First-principles data

Formula & Symmetry & System & measured & Method & Remark & Result \\
\hline
BiSb$_{3}$S$_{3}$Te$_{3}$ & Cm & atomically thin sheet, 1 layer thick & - & HSE06@PBE & doubtful & ionization energy 5.96 eV \\
ilmenite-type sodium niobate & R$\bar{3}$ & - & NaNbO3 (Pbcm): bulk modulus 157.5 GPa (298 K) & MACE-MPA-0+D3(BJ) (machine-learned potential) & - & bulk modulus B$_{0}$ 76 GPa \\